Computed values

At the PBEsol level, Sr$_{2}$MnZnO$_{2}$Se$_{2}$ (space group Cm, no. 8) shows a formation energy of -1.76 eV atom⁻¹.
According to rSCAN, CsRbAgSb (space group Ama2, no. 40) (remark: doubtful: it includes the strain energy of another functional's geometry) has a formation energy of -0.45 eV atom⁻¹.
According to r²SCAN, Cu$_{2}$ZnCdV$_{2}$O$_{8}$ (space group C2/m, no. 12) has a formation energy of -1.82 eV atom⁻¹.
At the PET-OMat-S (machine-learned potential) level, MgHgZn2Te4 (space group I-4) shows a formation energy of -0.49 eV atom⁻¹.